Computed values

| Crystal | Symmetry | Case | Functional | Remark | Effective mass of electrons [m_e] | lab value |
|---|---|---|---|---|---|---|
| Al4GaInSe6 | No. 8 | +3.38% shear strain between [010] and [001] | rev-vdW-DF2 | - | 0.26 | - |
| N6Zn | No. 5 | -3% biaxial strain in the (001) plane, other dimensions held | AM05 | doubtful | 1.47 | - |
| wolframite-type indium vanadate | - | -1% biaxial strain in the (100) plane | r2SCAN | - | 2.88 | - |
| scandium niobate | No. 65 | -1.6% uniaxial strain along [100] | r2SCAN | - | 0.90 | - |
| Ga2Sb2SeTe5 | No. 1 | - | r2SCAN | - | 0.65 | - |
| germanium(IV) sulfide | No. 92 | - | PBEsol+D3(BJ) | - | 0.68 | - |
| tI16-B2CO | - | - | mBEEF | - | 0.44 | - |
| AlBiHfPt2Zr | No. 82 | -2% uniaxial strain along [001] | r2SCAN | - | 0.70 | - |
| C14H6Br2O2 | P-1 | at 6 GPa | HSE06+D3(BJ) | doubtful | 1.71 | - |
| LiHTe | Pmc21 | +2.25% biaxial strain in the (100) plane | LAK | doubtful | 0.49 | - |
| Sr2Bi2O7 | Imma | - | r2SCAN | - | 0.29 | - |
| K2NbO6Ta | No. 8 | -1% uniaxial strain along [001] | optB88-vdW | - | 0.48 | - |
| wurtzite CdSe | P63mc | +1.2% uniaxial strain along [1-100] | r2SCAN | - | 0.10 | unstrained CdSe (wurtzite, P63mc): electron mass 0.13 m_e (300 K) |
| Ba2BrGaO3 | No. 129 | at 6 GPa | r2SCAN | - | 0.40 | - |
| ZnInGaSe3Te | P1 | +1.2% uniaxial strain along [100] | PBEsol | - | 0.12 | - |
| HgSeTe4Zn4 | No. 8 | at 4.5 GPa | r2SCAN | - | 0.11 | - |
| AlIn3N4 | No. 8 | - | PBEsol | - | 0.07 | - |
| S7SeSn2Zr2 | No. 156 | - | rVV10 | - | 0.57 | - |
| AlGaO3 | No. 15 | -0.8% biaxial strain in the (001) plane | PBEsol | - | 0.33 | - |
| hexagonal tungsten(VI) oxide | No. 191 | +1.12% shear strain between [1-100] and [0001] | AM05 | - | 0.23 | unstrained WO3 (P21/c): electron mass 0.9 m_e (298 K, approximate value) |
| MgS4Zn3 | No. 215 | - | r2SCAN+SOC | - | 0.21 | - |
| Tl2PbF2I4 | I4/mmm | - | mBJ | - | 0.52 | - |
| As4S3Se2 | No. 15 | - | r2SCAN+rVV10 | - | 0.53 | - |
| C18H8N4O2 | No. 12 | at 6 GPa | r2SCAN+D3(BJ) | doubtful | 1.42 | - |
| O4Sn3Zn | No. 38 | - | r2SCAN+rVV10 | - | 0.34 | - |
| CaO6SeTi | No. 149 | - | PBEsol | - | 0.67 | - |
| S3SeSn2 | No. 2 | -1.2% biaxial strain in the (001) plane | r2SCAN+D3(BJ) | doubtful | 0.37 | - |
| ferroelectric lithium tantalate | - | +2% uniaxial strain along [1-100], other dimensions held | HSE06 | - | 0.85 | - |
| CdPb4Se5 | No. 139 | -1% biaxial strain in the (110) plane | r2SCAN | - | 0.21 | - |
| Cd2Mg3S3Se2 | Imm2 | - | optB88-vdW | - | 0.19 | - |
| Cu2O3S | No. 14 | +1.6% biaxial strain in the (010) plane | PBEsol | - | 1.71 | - |
| Al2SSeTe | Cm | - | PBEsol | doubtful | 0.27 | - |